crystal & space group & system & method & substitution energy [eV] \\
\hline
AgInZrTe3 & P-1 & S replacing Te (STe) (3-fold site), on 1 of 18 sublattice sites & r2SCAN meta-GGA & -0.70 \\
Ti7CuAl6 & P2/m & Mg replacing Ti (MgTi) (site 2 of 4), on 1 of 14 sublattice sites & PET-OMat-S (machine-learned potential) & 0.86 \\